Formula	Space group	System	Theory	Remark	Isotropic hyperfine parameter a for zirconium-91 [MHz]
monoclinic ZrO2	P21/c, No. 14	strontium–niobium defect pair (Sr_{Zr}–Nb_{Zr}), charge 0, spin 1/2, about C1 symmetry, nucleus: Zr with 7 O at 2.03 to 2.25 Å, 3.12 Å from the atom with the most spin	PBEsol on HSE06 geometries	this charge is never the stable one; the isotropic part is numerically unsure by about 3 MHz; the isotropic part lacks core polarization	4.47